First-principles data

2H-WS2 (P63/mmc) containing 2.3×10²¹ cm⁻³ substitutional F_S defects (6.25% of S sites), bulk layered host, neutral dopants in periodic supercell geometry, lattice held at undoped r2SCAN+rVV10 values, site sym. m, w/o SOC by LAK on r2SCAN+rVV10 geometries (remark: not checked against measurements; another form is close in energy, and other methods may prefer it; other states lie between the host-like edges) -> calculated Eg between filled and empty bands (doped supercell, sampled k-points) 0.810 eV
amorphous oxide of Ga and Zn in the atomic ratio 5:1, Ga atom (bonded to 5 O; 3.15 Å from the defect) at an O vacancy (charge +2; the missing O was bonded to 3 Ga; nearest metals Ga at 1.8 Å, Ga at 2.0 Å, Ga at 2.4 Å, Ga at 3.2 Å and Ga at 3.2 Å) by HSE06 on r2SCAN geometries (remark: such values missed their lab check; a learned potential made the glass) -> ⁷¹Ga quadrupole coupling C_Q (eQV_zz/h) -15.1 MHz
o-hafnia (Pca21), H_{i}–Ti_{Hf} center, charge 0, spin 1/2, about C1 symmetry, nucleus: Ti with 7 O at 2.08 to 2.34 Å and 1 H at 2.30 Å, part of the defect and with the most spin by r2SCAN on HSE06 geometries (remark: the electron may be partly the host's own) -> Voronoi spin population of the atom 0.892 electrons
isolated Au adatom on strained Cu(110) (in-plane εxx = εyy = −1.5%) by transition-state theory on PBEsol with r2SCAN+rVV10's prefactor (remark: not checked against measurements) -> hopping rate per path in the easiest direction at 25 °C 97000 s⁻¹, hopping rate per path in the easiest direction at 100 °C 2.7e+06 s⁻¹, hopping rate per path in the easiest direction at 250 °C 1.2e+08 s⁻¹, hopping rate per path in the easiest direction at 400 °C 1e+09 s⁻¹
vitreous SnO2, reaction Sn-O + NH3 → Sn-NH2 + H-O of one molecule with one Sn-O bond, at the bond giving the lowest saddle point located by r2SCAN on r2SCAN+rVV10 geometries (remark: barely checked against measurements; a learned potential made the glass; probably about 0.2 eV too low, to judge by coupled cluster on molecules; the search is unsure in glasses with a metal; the attacked bond doesn't fully break; includes the molecule's move from another atom, where it may react more easily) -> Ea (from the molecule's lowest state next to the bond) 0.47 eV
aqueous-phase oxidation of SiH2(OH)-SnH3 (a model cluster for SiGeSn) with H2O2 at the Si-Sn bond, multistep oxidation in 1 M etchant with 3 extra explicit solvent waters by PBE0-D3(BJ)/SMD//B3LYP-D4 (remark: this method missed its lab check; in ωB97M-V/SMD it lies below a neighboring minimum, so is no barrier from that side) -> free energy of TS1 with respect to the isolated reactants at 25 °C (Si–O formation with 2 H transfers) 62.7 kJ mol⁻¹, G_rel of the 2nd TS (2 H transfers, T = 25 °C, zero at isolated reactants) 62.1 kJ mol⁻¹
post-reaction complex for the gas-phase ligand metathesis InHF2 + AlH3 → InH2F + AlH2F, multiplicity: singlet by r2SCAN-D4//ωB97X-D3(BJ) (remark: not checked against measurements) -> ΔH(298 K) relative to separated reactants -346.5 kJ mol⁻¹
Si0.5Ge0.5(100)-(2×1), with one Cl on each dimer atom, etch step (*Si)SiCl3 + *Ge-Cl → *Si-*Ge + SiCl4(g), where the two that stay were already bonded before the step (SiCl4 leaving, with a neighbour's Cl; once the site has reacted with 2 HCl), at the Si that starts bonded to Cl at 2.04, Cl at 2.04, Cl at 2.04 and Si at 2.38 Å, whose 2.38 Å bond breaks, 1.22 nm² cell by RPBE//r2SCAN+rVV10 (remark: r2SCAN+rVV10 missed its lab check on barriers; includes the strain of a crowded layer; one random arrangement of the alloy) -> activation energy barrier 0.75 eV
amorphous oxide of In and Ga in the atomic ratio 2:1, O atom (bonded to 3 In and 1 Ga; 3.12 Å from the defect) at an O vacancy holding one H (charge -1; as H on metal; the missing O was bonded to 2 In and 1 Ga; nearest metals Ga at 1.9 Å, In at 2.1 Å, In at 2.3 Å, In at 3.2 Å and Ga at 3.3 Å) by r2SCAN meta-GGA (remark: not checked against measurements; a learned potential made the glass; metals trap two of the electrons, and in HSE06 such forms are almost never as stable as charge +1; without the cell's charged background, about 0.2 eV higher per unit of positive charge; with the core hole its sign may differ) -> O 1s binding energy shift without final-state effects, relative to the O average in the defect-free film 0.17 eV, initial-state O 1s core-level binding energy shift relative to the same atom in the defect-free structure 0.11 eV
Al3Pt2 (P-3m1), N at a vacancy of Pt near Pt on Al's site, replacing one 1a Al atom by PBEsol + defect scattering theory (remark: not checked against measurements) -> average residual resistivity per at.% over crystal directions, dilute limit 57.4 μΩ cm per at.%
vacant Al site close to the coherent, pseudomorphic Al0.5Ga0.5N/GaN(0001) interface, 6.0 Å into the Al0.5Ga0.5N from interface 2, the N face, (000-1), of GaN against Al0.5Ga0.5N, at a site bonded to 4 N, Fermi level at the VBM of GaN, against fcc Al by r2SCAN meta-GGA (remark: one site in one model; not checked against measurements) -> defect formation energy in charge state 0 9.34 eV, defect formation energy in charge state -1 10.08 eV, defect formation energy in charge state -2 11.27 eV, defect formation energy in charge state -3 12.71 eV
CeO2 (cerium dioxide) (Fm-3m), fluorite structure, (001)[110] shear, other stress components relaxed by r2SCAN meta-GGA (remark: past the first instability in r2SCAN) -> lowest phonon frequency at 21% shear strain (small-supercell wavevectors, translational modes excluded, negative if imaginary) -0.59 THz